Na2Mn3O7 in P-1 / r2SCAN+U shifted to the HSE06 gap / refractive index extrapolated to infinite wavelength 2.16 / ε_inf 4.65 / index of refraction at 589 nm 2.26 / long-wavelength birefringence 0.283 / birefringence at 589 nm 0.332 / Abbe number 16